Computed values

- Ca2GdYLi4Pb4 (space group #12): PBEsol energy of mixing from CaYLi2Pb2 and CaGdLi2Pb2 in the P-3m1 structure 0.115 meV/atom, Poisson's ratio (Hill average) 0.187, longitudinal speed of sound in a polycrystal 3.436 km/s, transverse speed of sound in a polycrystal 2.132 km/s, elastic Debye temperature 241.1 K